DFT results

## Sr2TaNO3 [Cmcm]
hybrid DFT (HSE06) results
lattice constant a: 12.45 angstrom
b-axis lattice constant: 5.780 angstrom
c lattice constant: 5.720 angstrom

## VGe2 [I4/mmm]
PET-OMat-S (machine-learned potential) results
volume per atom: 14.9 A^3/atom

## Ti4Fe2As3 [Amm2], (010) surface, 22.1 Å film
DFT (PBEsol) results
net magnetic moment μ: 0.30 μB per atom

## (001) MnSi2 surface [I4/mmm], 7.3 Å thick
DFT (LDA) results
electron work function: 4.69 eV

## Co2Pt5Ni5 [C2/m], Ga atom occupying a Pt lattice site (Ga_Pt) (next to 8 Ni and 4 Pt), 1-in-15 replacement
DFT (r2SCAN) results
energy of substitution: -1.10 eV

## (010) laurionite-type SrHOI surface, 6.3 Å thick
HSE12+SOC results
ionization energy: 5.89 eV

## Sc4Sb3Se [Cmmm], neutral interstitial Sc (Sc_i), cell size N_atoms = 32
HISS results
density of states within about 0.4 eV of the Fermi energy: 0.294 states/eV per atom

## (11-20) wurtzite MgS surface, 10.1 Å thick
r2SCAN+D4 results
electron affinity: 2.62 eV

## Y4SnPTe2 [P2/m], S atom occupying a Te lattice site (S_Te) (site 1 of 2), 1-in-8 replacement
DFT (PBEsol) results
density of states within about 0.4 eV of the Fermi energy: 0.306 states/eV per atom

## ordered Ga0.6Al0.4P0.8Sb0.2 [Imm2], neutral antisite Ga on the Al sublattice (Ga_Al) (next to 2 P and 2 Sb), vs. pure elements, 50 atoms/cell
DFT (LDA) results
remark: doubtful: it includes the strain energy of another functional's geometry
energy of formation: 0.25 eV

## ordered W0.75Mo0.25Ge0.5Si1.5 [Pm]
DFT (PBEsol) results
density of states within about 0.4 eV of the Fermi energy: 0.157 states/eV per atom

## LiBC4N4 [P-43m], Zn substituting for B, 1 in 4
DFT (r2SCAN) results
calculated widest gap in the density of states around E_F: 6.340 eV
calculated highest occupied to lowest unoccupied eigenvalue gap: 0.000 eV

## Mn4GeS8 [F-43m]
DFT (r2SCAN) results
calculated bandgap energy: 0.00 eV

## (001) Ti2Te surface [I4/mmm], 13.1 Å thick
HISS results
calculated bandgap energy: 0.00 eV

## Sr2Rh4CuSb3 [P-4m2], neutral Sr vacancy (V_Sr), vs. pure elements, 30 atoms/cell
hybrid DFT (HSE06) results
remark: doubtful: it includes the strain energy of another functional's geometry
energy of formation: 3.53 eV

## Sr5InGe2 [Fmmm]
hybrid DFT (HSE06) results
density of states within about 0.4 eV of the Fermi energy: 0.598 states/eV per atom

## (110) Mn4Co3Ni surface [P4/mmm], 6.0 Å thick
r2SCAN+rVV10 results
calculated bandgap energy: 0.00 eV

## CuIn2AsTe2 [F222]
PET-OMat-S+D3(BJ) (machine-learned potential) results
B_0: 50 GPa

## SrMgLaIn, (110) film, about 14 Å thick
vdW-DF2 results
electron work function: 3.44 eV

## ordered In0.125Ga0.875P0.75As0.25 [Cm]
DFT (r2SCAN) results
E_f: -0.47 eV/atom

## 2H-TaSe2 [P63/mmc], Gd substituting for Ta, 1 in 8
HISS results
total spin magnetic moment of the cell: 5.005 μB
largest local spin magnetic moment μ_spin: 7.042 μB

## In2Sb4S8ClF [Cm]
DFT (LDA) results
CBM effective mass: 0.31 m₀

## NbAsTe [C2/m]
DFT (r2SCAN) results
density of states within about 0.4 eV of the Fermi energy: 0.569 states/eV per atom

## TiVC [R3m], (11-20) surface, 6.0 Å film
PET-OMAD-S (machine-learned potential) results
surface energy: 3.24 J/m2